{"formula": "acetylacetone (enol) adsorbed on hydroxylated wurtzite ZnO(0001), with 5.6 bridging OH per nm²", "case": "not dissociated, surface concentration 0.92E14 cm-2", "xc": "r²SCAN+rVV10", "remark": "the slab has an unscreened polarization field; at best metastable, as a reacted form is lower in r2SCAN+rVV10; a bond of the surface opens", "largest O-H bond length change, adsorbed minus free molecule [Å]": -0.028}